[DFT (PBEsol)] Rb2SBr4 (I4/mmm, No. 139): enthalpy of formation = -1.14 eV per atom